With DFT-r2SCAN, we obtain for Mo1 O9 W2 (Cmm2) an enthalpy of formation of -2.21 eV per atom.

With DFT-r2SCAN, we obtain for ScCuAuSi2 (I-4m2) (no spin) an enthalpy of formation of -0.48 eV per atom.